Calculated properties

1. Cu2 O4 Sr1 Zn1 (I4mm, #107): r2SCAN meta-GGA maximum local moment m_max 0.49 μ_B, volume magnetization μ_0M 0.00 T, energy of the lowest non-ferromagnetic order relative to the ferromagnetic state -49 meV per magnetic atom
2. LiMnF3 (R32): r2SCAN meta-GGA maximum local moment m_max 4.17 μ_B, volume magnetization μ_0M 0.00 T, energy of the lowest non-ferromagnetic order relative to the ferromagnetic state -24 meV per magnetic atom